DFT results

1. trigonal LaY2LuO6 (P3m1), neutral Lu self-interstitial, 30-atom cell, from the pure elements: r²SCAN formation energy 4.45 eV
2. ZrTi3Si3Ge (Pm), neutral Ti-on-Zr antisite, 32-atom cell, from the pure elements: GGA-PBE formation energy 0.31 eV
3. trigonal PtS2 (P-3m1), neutral S monovacancy, 27-atom cell, S-rich: optB88-vdW (remark: doubtful: it includes the strain energy of another functional's geometry) formation energy 2.00 eV
4. cubic diamond (C), neutral C vacancy, 54-atom cell, from the pure elements: GFN1-xTB (tight binding) formation energy 7.35 eV [experiment: C (graphite, P63/mmc): vacancy formation energy = 7 eV]
5. defect chalcopyrite CdGa2Te4 (I-4), neutral Cd vacancy, 35-atom cell, from the pure elements: PET-OMat-S (machine-learned potential) formation energy 2.01 eV
6. monoclinic ScGa3O6 (Cm), neutral O monovacancy (next to 2 Ga and 1 Sc), 30-atom cell, from the pure elements: r²SCAN (remark: doubtful: it includes the strain energy of another functional's geometry) formation energy 5.26 eV
7. tetragonal TlInTe2 (I4/mcm), neutral Te interstitial, 32-atom cell, from the pure elements: GGA-PBEsol formation energy 1.86 eV
8. orthorhombic GeSiO4 (C2221), neutral Ge self-interstitial, 24-atom cell, from the pure elements: vdW-DF-cx (remark: doubtful: it includes the strain energy of another functional's geometry) formation energy 2.86 eV
9. monoclinic NaScZn4N4 (P2/m), neutral Zn monovacancy (4-fold site), 30-atom cell, from the pure elements: GGA-PBEsol formation energy 2.28 eV
10. monoclinic SnSi5 (P21/m), neutral Sn monovacancy, 24-atom cell, Sn-rich: DFT-LDA (remark: doubtful: it includes the strain energy of another functional's geometry) formation energy 3.55 eV
11. Be2GaTi3 (P-3m1), neutral Be-on-Ti antisite (next to 6 Be, 2 Ga and 6 Ti), 36-atom cell, from the pure elements: GGA-PBEsol formation energy 0.43 eV
12. Ge2SiC (Cm), neutral Ge vacancy (next to 4 Ge), 32-atom cell, from the pure elements: SCAN (remark: doubtful: it includes the strain energy of another functional's geometry) formation energy 0.66 eV
13. Ge9Si (Cm), neutral Ge vacancy (site 7 of 9), 30-atom cell, Si-rich: rSCAN (remark: doubtful: it includes the strain energy of another functional's geometry) formation energy 2.40 eV
14. rhombohedral Pd4Al3Si (R3), neutral Al on the Si site, 32-atom cell, from the pure elements: PET-MAD-S 1.6 (machine-learned potential) formation energy -0.82 eV
15. trigonal Ge6S3Se2Te (P3m1), neutral O interstitial, 36-atom cell, from the pure elements: GGA-PBEsol formation energy -0.62 eV
16. rhombohedral LiF2H (R-3m), neutral H monovacancy, under -2% of biaxial strain in the (0001) plane (on the ordered crystal's own axes), 32-atom cell, from the pure elements: GGA-PBE formation energy 3.88 eV
17. SiP2 (Pbam), neutral Si vacancy (site 2 of 2), 48-atom cell, P-rich: PBE+D3(BJ) formation energy 2.15 eV
18. triclinic Cd2SeTe (P1), neutral Te monovacancy (site 1 of 3), 24-atom cell, from the pure elements: GGA-PBEsol formation energy 2.38 eV
19. rhombohedral Tl3SbS3 (R3m), neutral Sb on the S site, 28-atom cell, from the pure elements: r²SCAN (remark: doubtful: it includes the strain energy of another functional's geometry) formation energy 2.10 eV
20. monoclinic GaAl2N3 (Cm), neutral N monovacancy (site 3 of 6), 36-atom cell, from the pure elements: GGA-PBE formation energy 5.94 eV
21. trigonal Cd3ZnS3Se (P3m1), neutral Se on the S site (site 2 of 3), 32-atom cell, from the pure elements: GGA-PBEsol formation energy 0.31 eV
22. orthorhombic MgCdZn2S4 (Amm2), neutral Cd monovacancy, 32-atom cell, from the pure elements: LAK (remark: doubtful: it includes the strain energy of another functional's geometry) formation energy 4.37 eV
23. TiTaWN3 (P3m1), neutral N vacancy (next to 3 Ta and 3 W), 24-atom cell, from the pure elements: r²SCAN formation energy 4.02 eV
24. LaYCu2Sb4 (P4mm), neutral B interstitial, 32-atom cell, from the pure elements: SevenNet-l3i5 (machine-learned potential) formation energy 2.16 eV
25. orthorhombic AgCuAl (Imm2), neutral Cu monovacancy, 27-atom cell, from the pure elements: AM05 (remark: doubtful: it includes the strain energy of another functional's geometry) formation energy 0.53 eV
26. cubic Li4Zn4As3P (P-43m), neutral Li on the Zn site, 24-atom cell, from the pure elements: GGA-PBEsol formation energy -0.15 eV
27. monoclinic HfZr7N8 (C2/m), neutral Zr monovacancy (site 1 of 4), 32-atom cell, from the pure elements: r²SCAN+D3(BJ)-ATM (remark: doubtful: it includes the strain energy of another functional's geometry) formation energy 2.41 eV
28. CuPt-type Ga2AsSb, neutral Sb on the Ga site (next to 3 As and 1 Sb), 28-atom cell, from the pure elements: PBE+D3(BJ) (remark: doubtful: it includes the strain energy of another functional's geometry) formation energy 1.49 eV
29. monoclinic PtPdSi2 (P21/m), neutral Si self-interstitial, 32-atom cell, from the pure elements: PET-OMat-S (machine-learned potential) formation energy 3.79 eV
30. La2Cl3I3 (Amm2), neutral La vacancy (8-fold site), 24-atom cell, from the pure elements: vdW-DF2 (remark: doubtful: it includes the strain energy of another functional's geometry) formation energy 8.18 eV
31. B1 ZrN, neutral Zr monovacancy, 32-atom cell, Zr-rich: PET-OMAD-S (machine-learned potential) formation energy 3.65 eV
32. monoclinic CdMnTe2 (Cm), neutral Te monovacancy (next to 3 Cd and 1 Mn), 32-atom cell, from the pure elements: GGA-PBEsol formation energy 2.39 eV